We ran ωB97M-V/SMD//B3LYP-D4 on aqueous-phase scission of the silicon–oxygen bond in Si(OSiH3)F2-OSiH3 (a molecular model for SiO2) by the HF2⁻ ion (with 4 extra explicit water molecules and 1 M etchant, via an associative route) (remark: this method missed its lab check) and found that its electronic energy of the third intermediate (an adduct) with respect to the isolated reactants is -90.5 kJ/mol, its E_elec rel. to isolated reactants (TS4, Si-O breaking) is -71.0 kJ/mol and its ΔE_el(separated reactants → product complex) is -83.5 kJ/mol. When NH3-assisted hydrolysis of the Si–N bond in the silicon nitride cluster model Si(NH2)2F-N(SiH3)2 in aqueous solution (with 3 extra explicit water molecules and 1 M etchant, via an associative route) is calculated with ωB97M-V/SMD//B3LYP-D4 (remark: this method missed its lab check), the electronic energy of the third intermediate (an adduct) with respect to the isolated reactants is -84.7 kJ/mol, the ΔE_elec(separated reactants → TS4, H transfer) is -30.4 kJ/mol, the electronic energy of the adduct formed as the fourth intermediate, taking the reactants at infinite separation as zero is -36.4 kJ/mol, the electronic energy of the fifth transition state relative to the separated reactants (Si-O forms) is -29.6 kJ/mol, the electronic energy change from the separated reactants to the fifth intermediate (an adduct) is -124.0 kJ/mol and the electronic energy of the sixth transition state relative to the separated reactants (H transfer) is -53.4 kJ/mol. We ran ωB97M-V/SMD//B3LYP-D4 on H3O⁺-mediated Si–O bond hydrolysis in Si(OSiH3)F2–OSiH3 (SiO2 cluster model) in aqueous solution (with 6 extra explicit water molecules and 1 M etchant, via an associative route) (remark: this method missed its lab check; probably too high, as the hydronium must stay beside the bond) and found that its electronic energy of the third intermediate (an adduct) with respect to the isolated reactants is -20.6 kJ/mol, its E_elec rel. to isolated reactants (TS4, Si-O breaking) is -14.9 kJ/mol and its ΔE_el(separated reactants → product complex) is -23.7 kJ/mol. We ran ωB97M-V/SMD//B3LYP-D4 on Ge–O bond cleavage in Ge(OH)F2-OSiH3 (a cluster model of SiGe oxide) by aqueous HF2⁻ (with 3 extra explicit water molecules and 1 M etchant, via an associative route) (remark: this method missed its lab check) and found that its electronic energy of the third intermediate (an adduct) with respect to the isolated reactants is -125.5 kJ/mol, its E_elec rel. to isolated reactants (TS4, Ge-O breaking) is -95.3 kJ/mol and its ΔE_el(separated reactants → product complex) is -132.2 kJ/mol.